| Crystal | Space group | Case | Theory | Remark | Result |
|---|---|---|---|---|---|
| K2ZrRuO6 | Fm-3m | - | TPSS | doubtful: a missing or small moment may come from starting with too little spin, or none | average DOS within approximately ±0.2 eV of the Fermi level 0.518 states/eV per atom |
| WIrCu | P4/nmm | - | DFT (r2SCAN) | - | average DOS within approximately ±0.2 eV of the Fermi level 0.650 states/eV per atom; isotropically averaged Drude plasma energy 5.873 eV; free-carrier plasma energy in the ab plane 6.522 eV; unscreened plasma frequency along c 4.287 eV; ρ × λ (directional average) 7.980 10⁻¹⁶ Ω m²; (ρλ)_ab 6.374 10⁻¹⁶ Ω m² |
| Rh2NiInB | P4/mmm | - | r2SCAN+rVV10 | doubtful: the average over energy may be far from the value at the Fermi level itself, and can even change the other way | average DOS within approximately ±0.2 eV of the Fermi level 0.183 states/eV per atom |
| lanthanum lutetium scandium oxide La₆LuScO₂ | Fm3̄m | -1% isotropic strain within the (001) plane | DFT-PBEsol | - | average DOS within approximately ±0.2 eV of the Fermi level 0.840 states/eV per atom; ΔE vs. the undeformed cell 1.782 meV/atom; average in-plane stress (tensile positive) -1.134 GPa |
| lanthanum nickel aluminum germanide LaNiAl₄Ge₂ | R3̄m | +1% isotropic strain within the (0001) plane | r2SCAN+rVV10 | - | average DOS within approximately ±0.2 eV of the Fermi level 0.206 states/eV per atom; ΔE vs. the undeformed cell 2.405 meV/atom; average in-plane stress (tensile positive) 1.945 GPa |
| CaTaIr | P4/nmm | on the lattice of CaHfIr | SOGGA11 | - | average DOS within approximately ±0.2 eV of the Fermi level 0.658 states/eV per atom |
| Ta4Si3Ge | C2/m | - | hybrid DFT (HSE06) | - | average DOS within approximately ±0.2 eV of the Fermi level 0.286 states/eV per atom |
| Ni2Ga2Sn | P-3m1 | - | DFT-PBEsol | - | average DOS within approximately ±0.2 eV of the Fermi level 0.274 states/eV per atom; Voigt–Reuss–Hill shear modulus 51.37 GPa; Young's modulus (Voigt–Reuss–Hill average) 134.9 GPa; single-crystal elastic constant C11 177.6 GPa; single-crystal elastic constant C12 92.58 GPa; single-crystal elastic constant C13 72.31 GPa |
| hafnium nitride Hf₄N | Cmmm | constrained to the Ti₄N lattice | hybrid DFT (HSE06) | - | average DOS within approximately ±0.2 eV of the Fermi level 0.291 states/eV per atom |
| BaNbRhAs2 | I-4m2 | - | DFT-PBEsol | - | average DOS within approximately ±0.2 eV of the Fermi level 0.776 states/eV per atom; Voigt–Reuss–Hill shear modulus 22.42 GPa; Young's modulus (Voigt–Reuss–Hill average) 61.33 GPa; single-crystal elastic constant C11 108.0 GPa; single-crystal elastic constant C12 81.75 GPa; single-crystal elastic constant C13 59.60 GPa |
| Sr₂FeO₂F₂ | I4/mmm | [110] axis strained uniaxially by -1.2% | DFT (r2SCAN) | - | average DOS within approximately ±0.2 eV of the Fermi level 0.110 states/eV per atom; spin polarization around the Fermi energy -51.51 %; max. atomic spin moment ms 3.333 μ_B; ΔE vs. the undeformed cell 1.278 meV/atom; uniaxial tensile stress (negative in compression) -2.302 GPa |
| Cs2NaCdF6 | Fm-3m | - | DFT-PBEsol | doubtful: the average over energy may be far from the value at the Fermi level itself, and can even change the other way | average DOS within approximately ±0.2 eV of the Fermi level 0.857 states/eV per atom |